Calculated properties

| Formula | Symmetry | Method | Result |
|---|---|---|---|
| Sc3HfRh4 | R-3m | r²SCAN | mean atomic volume 17 Å3/atom |
| C5H3N3O2 | P21/c, #14 | r2SCAN+rVV10 | distance between the nearest hydrogen and nitrogen atoms 1.03 Å; distance between the nearest carbon and hydrogen atoms 1.08 Å; distance between the nearest carbon and nitrogen atoms 1.16 Å; distance between the nearest carbon and oxygen atoms 1.22 Å; closest C–C contact distance 1.37 Å |